Simulation summary

compound & symmetry & method & remark & result \\
\hline
Fm-3m CaS(100) on P-62m CaAgP(10-10) & - & r2SCAN+rVV10 & - & ideal work of separation (W$_{sep}$) 0.947 J/m^2; minimum interfacial distance 2.78 Å; interface dipole Δ -1.08 eV \\
Fm-3m Rb2TeCl6(110) on F-43m GaAs(110) & - & r2SCAN+rVV10 & - & ideal work of separation (W$_{sep}$) 0.602 J/m^2; minimum interfacial distance 2.27 Å; interface dipole Δ -0.683 eV \\
BiOCl(001) on Ge(110), coincidence cell 2 & - & r2SCAN+rVV10 & - & ideal work of separation (W$_{sep}$) 0.256 J/m^2; minimum interfacial distance 3.21 Å; interface dipole Δ 0.174 eV \\
Mo(110) on top of SrN$_2$O$_6$(110) & - & r2SCAN+rVV10 with HSE06 band edges & this method failed a lab check: a barrier's change between two metals on one substrate & Φ$_{Bn}$ 0.624 eV; Φ$_{Bp}$ 5.16 eV \\
GdZnSbO & P4/nmm, No. 129 & DFT-HSE06 & - & calculated E$_g$^dir 1.05 eV; calculated band gap in the presence of spin-orbit coupling 0.78 eV \\
Ag(110) on MgGeAs$_2$(110) & - & r2SCAN+rVV10 & - & minimum interfacial distance 2.56 Å; interface dipole Δ -0.523 eV \\
SiO$_2$(101) [P4$_3$2$_1$2]/MgSe(100) interface & - & r2SCAN+rVV10 with HSE06 band edges & - & barrier height for holes going from SiO$_2$ to MgSe -3.04 eV; barrier height for electrons going from MgSe to SiO$_2$ 2.02 eV \\
F-43m ZnSe(110) on Pnma LaCrO3(100) & - & r2SCAN+rVV10 & - & ideal work of separation (W$_{sep}$) 1.26 J/m^2; minimum interfacial distance 1.99 Å; interface dipole Δ 1.24 eV \\
F-43m BAs(110) on Pmn21 Te2SO7(010) & - & r2SCAN+rVV10 & - & ideal work of separation (W$_{sep}$) 0.259 J/m^2; minimum interfacial distance 1.50 Å; interface dipole Δ -0.525 eV \\
TiAl(101) on YOF(0001) (rhombohedral oxyfluoride structure) & - & r2SCAN+rVV10 & - & film–substrate separation 1.53 Å \\
CaS(100) on ScF$_3$(100) & - & r2SCAN+rVV10 & - & ideal work of separation (W$_{sep}$) 0.868 J/m^2; minimum interfacial distance 2.22 Å; interface dipole Δ -2.08 eV \\
monolayer PtSeTe stacked on monolayer MoSSe & - & HSE06 with r2SCAN's spin-orbit shift & - & calculated band gap of MoSSe 1.94 eV; calculated band gap of PtSeTe 1.13 eV \\